aqueous F⁻-assisted H2O2 oxidation of the Si-H bond of SiH2(GeH3)-H, a cluster model for SiGe, 3 more explicit waters, c(etchant) = 1 mol/L, etchant preassembled, oxidation in multiple steps; ωB97M-V/SMD//B3LYP-D4 (remark: this method missed its lab check); reactant-complex free energy at 25 °C, referenced to the free reactants: 24.7 kJ mol⁻¹; G_rel of the 1st TS (Si–O formation with 2-fold H transfer, 25 °C, separated reactants as reference): 76.2 kJ mol⁻¹; ΔGIM relative to the sum of the isolated reactants (adduct intermediate, T = 25 °C): 71.9 kJ mol⁻¹; Gibbs free energy of TS2 (H–O formation, Si–H and O–O cleavage, H transfer) relative to the separated reactants at 25 °C: 130.5 kJ mol⁻¹; ΔG(separated reactants → product complex) at 25 °C: -395.3 kJ mol⁻¹
tetragonal tin monoxide, H_i-v_Sn associate, charge -1, C1 but nearly Cs symmetry, local vibrational mode: the highest of 3, mainly a stretch of O-H; r²SCAN; ν_harm: 3649 cm^-1; harmonic vibrational frequency of the deuterated defect (H → D): 2655 cm^-1; harmonic vibrational frequency with ¹⁸O substituted for ¹⁶O at an O site 0.97 Å from the defect H atom: 3638 cm^-1
InP (F-43m) with Ga on 6.25% of the In sites (1.2×10²¹ cm⁻³), periodic array of neutral dopants, at the undoped r2SCAN+rVV10 lattice, no spin-orbit coupling; TASK on r2SCAN geometries (remark: not checked against measurements); calculated Eg (undoped host): 1.835 eV; calculated energy gap between the highest occupied and lowest unoccupied bands of the doped cell on the k-point mesh: 1.788 eV
the reaction W(CO)6(g) + 6 HCOOH(g) → W(s) + 6 CO2(g) + 6 CO(g) + 6 H2(g); rev-vdW-DF2 (remark: this method missed its lab check, putting depositions too far uphill); ZPE-uncorrected reaction energy (electronic energies only): 5.06 eV; reaction free energy at 200 °C with each gas at 1 bar: -2.99 eV; reaction free energy at 300 °C with each gas at 1 bar: -4.36 eV; reaction free energy at 400 °C with each gas at 1 bar: -5.73 eV
Ta(110) (clean), band of the skeletal bend at CH bonded to two C and Ru (mixed with the skeletal bend at Ru bonded to five C and four Ta; bend of CH bonded to two C and Ru; the higher in wavenumber of 2 such; 2 modes per cell) at the reacting site after the step RuCp2 → Ru(C5H5)* + C5H5*, lateral cell size 1.2 nm²; GGA-PBEsol (remark: such values missed their lab check in r2SCAN+rVV10; the product may have lower forms); intensity-weighted mean harmonic frequency: 802 cm^-1
monoclinic hafnium oxide, Ta_Hf-Lu_Hf associate, charge +1, spin 1/2, about C1 symmetry, nucleus: O with 1 Ta at 1.91 Å, 1 Hf at 2.19 Å and 1 Lu at 2.20 Å, 2.85 Å from the atom with the most spin; r2SCAN on HSE06 geometries (remark: in a test radical the isotropic part was over 25% off the all-electron value); ¹⁷O hyperfine coupling (Axx + Ayy + Azz)/3: -7.59 MHz; ¹⁷O dipolar hyperfine coupling T (A∥ = a_iso + 2T): -6.30 MHz
polar Pca2₁ phase of HfO2 with 3.12 cat.% Sc and 3.12 cat.% P, zero stress, single Hf30ScPO64 SQS cell, homogeneous polarization switching with polar and spacer layers interchanged; r2SCAN+rVV10; mean anion displacement between the two polarization states, relative to the cations: 0.520 Å; effective charge of an anion over its travel: -1.94 e
freestanding (010)-oriented nonpolar Pbcn Hf0.5Zr0.5O2 thin film with a thickness of 6 cation layers, orientation given in the axes of a 4.9 × 5.7 × 5.2 Å cell, Hf planes alternating with Zr planes, 2 H2O per surface, in-plane cell area 26 Å²; r2SCAN+rVV10 (remark: not checked against measurements; the bare film is only metastable; it may have no barrier to the lower form; sensitive to the arrangement of H; only metastable); IP − IP_bare (each from the bulk valence band edge and averaged over both faces): -1.30 eV
F- and NH-terminated amorphous Si3N4 (4.3 and 4.3 per nm², respectively), O atom (bonded to H and C, and to Si of the surface; donating an H bond to N) of intact adsorbed MeOH, surface concentration Γ = 0.86 nm⁻²; PBEsol ΔSCF on r2SCAN+rVV10 geometries (remark: its lab check passed, but had no case like this; one small patch, and a learned potential made the glass; the surface is metastable, as it has a lower form); O 1s binding energy (referenced to the vacuum level of the adsorbate-free surface, calibrated to one measured line): 538.92 eV
alpha-alumina, Cu_i-La_Al associate, charge +3, spin 1, about C1 symmetry, nucleus: Cu with 6 O at 1.87 to 1.93 Å and 1 Al at 2.27 Å, part of the defect and with the most spin; r2SCAN on HSE06 geometries; local spin population from Voronoi analysis: 0.945 electrons
amorphous Ga-Zn oxide (Ga:Zn = 1:5), H atom (neighbours Zn at 1.64 Å (which has 3 O), Zn at 1.72 Å (3 O); nearest O at 2.30 and 2.62 Å) at interstitial H (charge -1; as H on metal; nearest metals Zn at 1.6 Å, Zn at 1.7 Å, Zn at 3.1 Å, Zn at 3.5 Å and Ga at 3.5 Å); LAK on r2SCAN geometries (remark: such values missed their lab check, which had only other elements; a learned potential made the glass; usually not the lowest form at this charge; includes a lasting rearrangement of the glass); quadrupolar coupling C_Q(²H): 0.045 MHz; ηQ: 0.87
reaction Ti(CH3)2Cp2(g) + SiCl4(g) → TiSi(s) + 6 C2H2(g) + 4 HCl(g); r2SCAN+rVV10//rev-vdW-DF2 (remark: this method missed its lab check, putting depositions too far uphill); ZPE-uncorrected reaction energy (electronic energies only): 18.21 eV; reaction free energy at 200 °C with each gas at 1 bar: 11.33 eV; reaction free energy at 300 °C with each gas at 1 bar: 10.08 eV; reaction free energy at 400 °C with each gas at 1 bar: 8.82 eV
silicon and titanium co-doped o-HfO2 (Pbcn), dopant contents 6.25% Si and 6.25% Ti of cation sites, no applied stress, one SQS realization with cell contents Hf28Si2Ti2O64; r2SCAN+rVV10 (remark: not checked against measurements; the polar phase is strongly distorted); ΔE relative to the polar Pca2_1 phase: 16.6 meV per formula unit
polar Pca2₁ phase of Hf0.5Zr0.5O2 with 3.12 cat.% Ba and compensating vacancies on 1.56% of O sites, (111) film, +2% biaxial strain, Zr16Hf15BaO63 SQS cell, homogeneous polarization switching via the tetragonal phase; r2SCAN+rVV10 (remark: not checked against measurements; the tetragonal structure is distorted; the reversed state isn't stable); barrier to reach the tetragonal phase: 37.9 meV per formula unit
the reaction Pt(CH3)3(Cp)* → Pt(CH3)2(Cp)* + CH3* on Si-terminated PtSi(011) (axes b < a < c) precovered with 3.8 CH3 per nm², 1.58 nm² cell; harmonic transition-state theory on RPBE//rev-vdW-DF2 (remark: the saddle is mainly another motion than the bond's breaking; may be too fast, as any rise to the separated fragments isn't counted; the reactant is unbound in this method, so this means little); log10(k1/s⁻¹), forward step, T = 200 °C: 4.3; log10(k1/s⁻¹), forward step, T = 300 °C: 5.9; log10(k1/s⁻¹), forward step, T = 400 °C: 6.9
amorphous indium-gallium oxide (1:5 In:Ga), O atom (neighbours Ga at 1.87 Å (which has 3 O), In at 2.13 Å (5 O), Ga at 2.15 Å (5 O), In at 2.23 Å (5 O); 3.27 Å from the defect) at an O vacancy holding one H (charge 0; as H on metal; the missing O was bonded to 1 In and 2 Ga; nearest metals Ga at 1.7 Å, In at 1.9 Å, Ga at 2.3 Å, Ga at 3.3 Å and In at 3.4 Å); LAK on r2SCAN geometries (remark: not checked against measurements; a learned potential made the glass; this form is never the stable one in HSE06); ¹⁷O isotropic hfcc: -78.0 MHz; ¹⁷O hyperfine principal value (smallest in magnitude): -65.0 MHz; ¹⁷O hyperfine tensor eigenvalue of second-largest magnitude: -66.0 MHz; principal value of A(¹⁷O) with the largest magnitude: -102 MHz
zinc-blende ZnSe (F-43m), Ag on Zn's site, in its lowest form at each charge; DD-r2SCAN (remark: not checked against measurements); relaxation volume of the defect with charge 0: 6.6 Å3; biaxial strain coefficient of the defect formation energy ((001) plane, tensile positive), lowest value over all orientations, charge state 0: -75 meV/%; maximum dE_f/dε over defect orientations for biaxial tensile strain in the (001) plane, charge state 0: 3 meV/%; lowest slope of formation energy vs. tensile strain among defect orientations, uniaxial stress along [110], charge 0: -38 meV/%; dE_f/dε for uniaxial stress ∥ [110] (ε > 0 in tension, q = 0, max. over orientations): 2 meV/%
cubic OsAl (Pm-3m), unsupported (110) film with a thickness of 1.48 nm, made, 7-layer slab at 300 K, current in the [001] direction; r²SCAN (remark: not checked against measurements); G_ball/W (ΔEF = -0.2 eV): 22.9 G₀/nm; G_ball/W (ΔEF = -0.1 eV): 22.2 G₀/nm; G_ball/W (ΔEF = +0.1 eV): 21.3 G₀/nm; G_ball/W (ΔEF = +0.2 eV): 19.9 G₀/nm
bare GaAs(001)c(4×4)α slab, reaction PH2C(CH3)3(g) → PHC(CH3)3* + H* (dissociative adsorption; PHC(CH3)3 goes to the Ga atom and H to the As atom) at the two atoms of one dimer (bare Ga and bare As), middle dimer of the dimer group, 1.28 nm² slab cell; r2SCAN+rVV10; ZPE(TS) − ZPE(adsorbed state): -0.12 eV; zero-point correction to ETS, with the separated reactants as the zero of energy: -0.09 eV; ΔE_ZPE of adsorption, prior to reaction: 0.03 eV; ΔZPE of reaction (separated reactants → product): -0.02 eV
interstitial O in amorphous In-Zn-O with an In/Zn atomic ratio of 1/3; HSE (remark: a learned potential made the glass; not checked against measurements; it may sooner change its charge at some sites; a lower hop is often missed); standard deviation over sites of the lowest single-hop barrier (charge -2, the spare oxide ion moves on): 0.29 eV
cubic trinickel silicide (Pm-3m), Cd_Si; optB86b-vdW on r2SCAN geometries (remark: not checked against measurements); Cd impurity formation energy, referenced to bulk Cd and bulk Si: 2.60 eV
bixbyite indium oxide, N_O-Hf_In associate, charge 0, on the In site with 6 O at 2.13 to 2.23 Å, atom: In with 1 N at 2.13 Å and 5 O at 2.17 to 2.27 Å, 2.1 Å from the defect; r2SCAN ΔSCF (remark: such values missed their lab check, which had only other elements); In 3d BE shift referenced to the same crystallographic site in the pristine host: -0.31 eV; In 3d binding energy minus its site-averaged value in the defect-free lattice: -0.30 eV; initial-state In 3d binding-energy shift with respect to the corresponding site in the pristine crystal: -0.20 eV; ΔEB(In 3d) due to final-state effects (vs. the same site in the pristine host): -0.11 eV
aqueous-phase scission of the Si-C linkage by F⁻ in the Si(OH)3-CH3 cluster representing a low-κ organosilicate dielectric, microsolvated by 2 extra waters, 1 mol/L etchant, associative route; ωB97M-V/SMD//B3LYP-D4 (remark: this method missed its lab check); Eel(reactant complex) − Eel(separated reactants): -65.8 kJ mol⁻¹; ΔE_elec of TS1 (Si-F formation) vs. separated reactants: -23.5 kJ mol⁻¹; electronic energy of the adduct intermediate relative to the separated reactants: -36.8 kJ mol⁻¹; relative electronic energy of transition state 2 (Si-C scission and H transfer, separated reactants as zero): 94.2 kJ mol⁻¹; product complex (PC) electronic energy relative to infinitely separated reactants: -120.3 kJ mol⁻¹
SiO2 layer on the 4H-SiC(1-100) surface, O atom (bonded to 1 C at 1.46 Å and 1 Si at 1.66 Å with an angle of 108°; 6.2 Å from the defect's centre; 1.0 Å into the amorphous SiO2 from the interface) at interstitial H (charge +1; 1.3 Å into the amorphous SiO2 from the interface) in a stack; HSE (remark: one small model of the interface); q_IAO(O) in the ground state: -0.65 e
ZnSnO3 in the amorphous state, reaction Sn-O + H2 → Sn-H + H-O of one molecule with one Sn-O bond, at the bond with the most stable TS found; r2SCAN on r2SCAN+rVV10 geometries (remark: barely checked against measurements; a learned potential made the glass; probably about 0.2 eV too low, to judge by coupled cluster on molecules; the search is unsure in glasses with a metal; reducing the cations instead may be far more favourable; the molecule may have easier ways to react; the attacked bond doesn't fully break; a higher saddle may lie on the way); reaction barrier measured from the molecule's most stable state beside the bond: 0.46 eV
W/o-Hf0.5Zr0.5O2/W stack in short circuit ((001)-oriented Pca2_1 film, (110)-oriented metal), 8 cation planes thick, ordered alloy, bcc W strained to fit the film, abrupt single-domain model, polarization counted from cubic fluorite, with Mg in place of all the outermost cations and 1 O removed for each outermost cation at its top interface; r2SCAN+rVV10 (remark: not checked against measurements; such voltages were far off in lab checks, mostly with the wrong sign); V_built-in (top-electrode minus bottom-electrode electron barrier, zero electric displacement): 0.73 V
α-cristobalite SiO2(101) with 4.9 single silanols per nm², band of the rock of CH2 bonded to two C (the 4th highest in wavenumber of 5 such; one mode per cell) at the reacting site after the step O-H* + Ir(EtCp)(cod) → O-Ir(cod)* + EtCpH (cod = 1,5-cyclooctadiene), 1.6 nm² cell; rev-vdW-DF2 (remark: such values missed their lab check in r2SCAN+rVV10; the product may have lower forms); ν̃_harm: 677 cm^-1
Ruddlesden-Popper Ba4Ti3O10, (001) film at 0% biaxial strain, space group Fmm2; DFT-LDA (remark: not checked against measurements); strain-induced energy change ΔE from the zero-stress state: 0.0 meV per formula unit; average in-plane normal stress (positive in tension): 0.0 GPa
low-density amorphous InGaZnO4 (5.24 g/cm³), O atom (neighbours Zn at 1.87 Å (which has 3 O), Zn at 1.92 Å (4 O), Zn at 1.92 Å (4 O)), defect-free quenched configuration #8, spectral broadening 1 eV, measured ZnO peak used as the energy calibration standard; LAK with a full core hole on r2SCAN geometries (remark: such values missed their lab check; a learned potential made the glass); O K-edge XANES onset energy at σ = 0.25 Mb: 531.06 eV; center of gravity of the O K-edge absorption from 528 to 548 eV: 538.17 eV; energy of the 1st of 4 peaks in the oxygen K-edge X-ray absorption spectrum: 532.4 eV; energy of the 2nd of 4 peaks in the O K-edge XANES: 534.1 eV; hν at O K-edge XAS peak 3 of 4: 539.0 eV; 4th peak energy in O K-XANES (of 4 peaks): 544.6 eV
bimolecular oxidative-addition reaction between RhH(PF3)3(g) and CH4(g) producing RhH2(CH3)(PF3)3(g); transition-state theory with Eckart tunneling on ωB97M-V//ωB97X-D3(BJ) (remark: this method missed its lab check on rates; may be far slower at low pressure); high-pressure-limit log₁₀(reaction efficiency per collision) at 100 °C: -15.7; high-pressure-limit log₁₀(reaction efficiency per collision) at 200 °C: -13.2; high-pressure-limit log₁₀(reaction efficiency per collision) at 300 °C: -11.5; high-pressure-limit log₁₀(reaction efficiency per collision) at 400 °C: -10.3
product complex of the gas-phase ligand exchange MoCp2Cl2 + BH3 → MoHCp2Cl + BH2Cl, multiplicity = 1; PBE0-D3(BJ)//ωB97X-D3(BJ) (remark: not checked against measurements); enthalpy relative to the separated reactants at 298 K: -127.8 kJ mol⁻¹
amorphous In-Ga-Zn oxide (In:Ga:Zn = 2:1:3), Ga atom (bonded to 5 O; 3.68 Å from the defect) at an O vacancy holding two H (charge 0; as two H on metals; the missing O was bonded to 3 In and 1 Zn; nearest metals In at 2.0 Å, In at 2.1 Å, Zn at 2.5 Å, In at 2.6 Å and Zn at 3.2 Å); LAK on r2SCAN geometries (remark: such values missed their lab check; a learned potential made the glass; the sign means little, as η is near 1); ⁷¹Ga QCC (C_Q): 8.8 MHz